DFT results

We ran r2SCAN+rVV10 on the reaction C6H15Si* + H2 → C6H16Si + H* at a full inhibitor layer of butyl(dimethylamino)dimethylsilane (bound by SiMe2(nBu)(NMe2) + H* → SiC6H15* + C2H7N; 2.7 per nm²) on a-Al2O3 with a surface OH coverage of 7.2 per nm² (lateral cell area: 1.11 nm²) (remark: one patch of a glass that a learned potential made; the slab has a lower form) and found that its dTS(Si–H) of the bond formed in the reaction is 1.76 Å, its dTS(H–O) of the bond formed in the reaction is 1.10 Å, its interatomic H–H distance at the TS for a bond that breaks is 1.19 Å, its Si–O separation at the saddle point for the bond that breaks is 1.82 Å and its lower limit of the transition-state imaginary frequency is 820 1/cm.